Formula & Case & Theory & Effective coordination number around N & d$_{mean}$(N), bond length [Å] \\
\hline
(Mg, Si) co-doped layered hexagonal GaN with 8.33% Mg and 8.33% Si on the cation sites, layers held flat & epitaxial constraint: wurtzite-phase (0001), biaxial strain -2%, single quasirandom configuration, Ga$_{40}$Mg$_{4}$Si$_{4}$N$_{48}$ & r2SCAN+rVV10 & 3.1 & 1.817 \\